First-principles data

the gas-phase dissociation CrOBr2⁻ → CrBr2⁻ + O by ωB97M-V//ωB97X-D3(BJ) (remark: not checked against measurements; unsure, as CCSD(T) disagrees) => energy of dissociation at 0 K 4.77 eV
substrate-free HfO2 film 3 cation layers thick, cut parallel to the (101) plane of the tetragonal P42/nmc crystal, planes indexed in a 3.6 Å × 3.6 Å × 5.2 Å cell, no surface passivation, after in-plane cell relaxation, using pre-relaxation areas by r2SCAN+rVV10 (remark: not checked against measurements; the film left that phase as it relaxed, and what it became depends on the search) => lower principal in-plane strain from the bulk's lattice (positive if tensile) -5.20 %, higher principal in-plane strain from the bulk's lattice (positive if tensile) -3.82 %, energy gained by relaxing the in-plane lattice 136.5 meV per cation
F⁻ attack on a SiF3-OSi(OH)3 cluster representing SiO2 with Si–O bond rupture in aqueous medium, with 3 extra explicit water molecules and 1 M etchant, via an associative route by PBE0-D3(BJ)/SMD//B3LYP-D4 (remark: this method missed its lab check) => free energy of activation ΔG_act (25 °C, max. rise from reactants or any prior minimum) 42.9 kJ mol⁻¹, log10 k (Eyring, per bond, k in s⁻¹, 25 °C, 1 M etchant) 5.3
adlayer of vtms on Cu(111), 1.41 nm² cell, vtms: vinyltrimethylsilane, SiC5H12 by RPBE//rev-vdW-DF2 (remark: not checked against measurements) => average E_ads at 0.7 adsorbates/nm², negative for exothermic adsorption 0.57 eV, average E_ads at 1.4 adsorbates/nm², negative for exothermic adsorption 0.60 eV, average E_ads at 2.1 adsorbates/nm², negative for exothermic adsorption 0.69 eV